{"formula": "aluminum nitride (AlN)", "case": "vacant N site complexed with a substitutional Y impurity at the Al site, charge 0, spin 1/2, about Cs symmetry, nucleus: N with 4 Al at 1.87 to 1.90 Å, 3.68 Å from the atom with the most spin, mean of 2 alike", "xc": "HSE06", "remark": "the sign means little, as η is near 1", "C_Q(¹⁴N) [MHz]": -0.12, "nuclear quadrupole coupling asymmetry η": 0.90}